DFT results

## 4H-SiC (P63mc), interstitial Al
r2SCAN meta-GGA results
distance between Al and its nearest neighbor C in the +1 charge state: 1.84 angstrom